Ca₂Pd₈As (space group Amm2)
functional: r²SCAN
second-order elastic constant C44: 36.1 GPa
second-order elastic constant C55: 44.2 GPa
second-order elastic constant C66: 29.4 GPa

LaN₂ (space group C2/c)
functional: r²SCAN
second-order elastic constant C44: 69.7 GPa
second-order elastic constant C55: 55.3 GPa
second-order elastic constant C66: 38.1 GPa
second-order elastic constant C15: -32.2 GPa
second-order elastic constant C25: 19.4 GPa
second-order elastic constant C35: -3.7 GPa